Computed values

Crystal & Symmetry & Theory & Remark & Excess enthalpy over a mechanical mixture of Pmm2 Cd2HgZnSe4 and Pmm2 Cd2HgZnS4 [meV atom⁻¹] \\
\hline
ordered Cd0.5Hg0.25Zn0.25Se0.75S0.25 & Pmm2, #25 & optB88-vdW & doubtful: it includes the strain energy of another functional's geometry & 2.592 \\